First-principles data

r2SCAN meta-GGA predicts that monoclinic InGaV2O8 (space group C2/m, #12) has a density of 4.578 g/cm³, a mean distance to the nearest neighbour of 1.766 Å, a lattice constant a of 8.350 Å, a lattice constant b of 5.658 Å, a lattice constant c of 6.363 Å and a β of the conventional cell of 90.04 °.

BEEF-vdW gives trigonal NbSn3S8 (space group P-3m1, #164) a lowest optical phonon at the zone centre (negative if imaginary) of -88.46 cm⁻¹.

PET-OMat-S (machine-learned potential) predicts that tetragonal Mg4AuIn (space group I422, #97) has a volume of 22.3 Å³/atom.

HSE06 hybrid DFT gives monoclinic SrGeS2 (space group Pm, #6) a calculated band gap of 1.36 eV.